Simulation summary

With hybrid DFT (HSE06), we obtain for LiAg2InCl6 in R3 (on the lattice of LiAg2BiCl6) a calculated band gap Eg of 3.43 eV. Calculations on orthorhombic La₄Au₃Pb in Pmm2, orthorhombic with mBEEF yield a calculated band gap Eg of 0.00 eV. Calculations on trigonal Sb₄TeSe₃Cl₄ in P3m1, trigonal (-0.8% biaxial strain in the (0001) plane) with DD-RSH-CAM (remark: doubtful: the k-points may have missed a band edge, or a crossing of bands) yield a calculated band gap Eg of 1.85 eV. With hybrid DFT (HSE06), we obtain for orthorhombic V₄CoNi₃Si₄ in Pmm2, orthorhombic a calculated band gap Eg of 0.00 eV. With DFT-PBEsol, we obtain for monoclinic Rh₂Cu in P2/m, monoclinic a calculated band gap Eg of 0.00 eV. With DFT (r2SCAN), we obtain for orthorhombic Cd₂YPt in Cmcm, orthorhombic a calculated band gap Eg of 0.00 eV. With B1WC, we obtain for orthorhombic BaSi2 in Pnma (-0.75% biaxial strain in the (010) plane) a calculated band gap Eg of 1.51 eV. As measured, unstrained BaSi2 (orthorhombic BaSi2 type, Pnma) has a band gap of 1.3 eV (300 K, indirect). Calculations on tetragonal LaTa₂Ge₂ in I4/mmm, tetragonal (+1.5% biaxial strain in the (100) plane) with vdW-DF-cx yield a calculated band gap Eg of 0.00 eV. With hybrid DFT (HSE06), we obtain for orthorhombic Ta₂S₅ in Cmmm, orthorhombic a calculated band gap Eg of 0.00 eV. Calculations on Hg7Se6Te in R3m with WC yield a calculated band gap Eg of 0.00 eV. With hybrid DFT (HSE06), we obtain for hexagonal ZrIrAl in P6̄2m, hexagonal (on the lattice of ZrIrSn) a calculated band gap Eg of 0.00 eV. Calculations on hexagonal ZnO in P6₃mc, hexagonal with hybrid DFT (HSE06) yield a calculated band gap Eg of 2.40 eV. Measurements on ZnO (hexagonal) find a band gap of 3.3 eV (4 K, direct). With HSEsol, we obtain for rhombohedral ZnGeO₃ in R32, rhombohedral a calculated band gap Eg of 3.83 eV. With HISS, we obtain for Bi4As2Te3 in P-3m1 a calculated band gap Eg of 0.61 eV. With HLE16, we obtain for hexagonal NaGeP in P6₃mc, hexagonal a calculated band gap Eg of 1.23 eV. Calculations on hexagonal Pb₃Si₃N₈ in P6̄, hexagonal (+1.6% biaxial strain in the (0001) plane, other dimensions held) with hybrid DFT (HSE06) yield a calculated band gap Eg of 1.11 eV.